First-principles data

LAK on r2SCAN geometries run on amorphous InGaZnO4, O atom (of a hydroxyl; neighbours Ga at 1.89 Å (which has 5 O), In at 2.09 Å (5 O); H at 1.013 Å; 1.01 Å from the defect) at an O vacancy holding two H (charge +2; as one H on metal and a hydroxyl; the missing O was bonded to 2 In and 1 Zn; nearest metals In at 2.0 Å, In at 2.3 Å, Zn at 2.7 Å, Ga at 3.4 Å and Ga at 3.6 Å) (remark: such values missed their lab check; a learned potential made the glass; the structure isn't a minimum in HSE06; the sign means little, as η is near 1) finished: quadrupole coupling C_Q of ¹⁷O = -3.67 MHz, field-gradient asymmetry η = 0.92